DFT results

r2SCAN+SOC run on AgAuCl6 (No. 149) finished: formation energy = -0.4 eV/atom